DFT results

formula & space group & functional & volume [Å³ per atom] \\
\hline
Hf2NTe & Pmm2 & vdW-DF2 & 19.7 \\
ordered Zr0.5Ti0.5S2 & P-4m2 & r2SCAN meta-GGA & 19.6 \\